Calculated properties

optB88-vdW//rev-vdW-DF2 run on reaction Ru(acac)* → Ru(CH3C(O)CHC(CH2)O)* + H* on Ru(10-11), acac: acetylacetonate (remark: this method puts whole depositions too far uphill; close to its periodic image, so may depend on the cell's size) finished: energy of reaction with all species adsorbed separately = -0.40 eV
RPBE//rev-vdW-DF2 run on SiCH3(ads) → CH3(ads) + Si(ads) on the Cu(111) surface (remark: not checked against measurements) finished: energy of reaction with all species adsorbed separately = 1.45 eV
optB88-vdW//rev-vdW-DF2 run on surface decomposition of TaI4* to TaI3* + I* on the Al termination of Al3Ta(110) (remark: this method puts whole depositions too far uphill) finished: energy of reaction with all species adsorbed separately = -0.46 eV
rev-vdW-DF2 run on Si(CH3)(OC(CH3)(CHC(CH3)(O)))* → SiOC(CH3)(CHC(CH3)(O))* + CH3* on Ni(111) (remark: not checked against measurements) finished: energy of reaction with all species adsorbed separately = 0.61 eV
r2SCAN+rVV10//rev-vdW-DF2 run on splitting of CH3CH(CH2)NC(CH3)NCH(CH3)CH3* into CH3CH(CH3)NC(CH3)N* + CH3CHCH2* on the mixed aluminum/nickel-terminated NiAl(110) surface (remark: not checked against measurements) finished: energy of reaction with all species adsorbed separately = -0.30 eV
optB88-vdW//rev-vdW-DF2 run on MoO(C2H5)Cl2(ads) → MoO(C2H4)Cl2(ads) + H(ads) on the Mo(110) surface (remark: this method puts whole depositions too far uphill) finished: energy of reaction with all species adsorbed separately = -0.61 eV
RPBE//rev-vdW-DF2 run on reaction AlH2(N(CH3)2)* → AlH2* + N(CH3)2* on Al-terminated γ-TiAl(110) (remark: this method puts whole depositions too far uphill) finished: energy of reaction with all species adsorbed separately = 0.38 eV
RPBE//r2SCAN+rVV10 run on clean TiN (100) facet, reaction H2 → H* + H* (on the surface's metal atoms), 1.16 nm² cell (remark: not checked against measurements) finished: final-state energy with products adsorbed, relative to reactants at infinite separation = 0.80 eV